| compound | symmetry | functional | calculated lowest direct band-gap energy E_dir [eV] |
|---|---|---|---|
| Li2SrGeSe4 | I-42m | evGW@r2SCAN | 3.065 |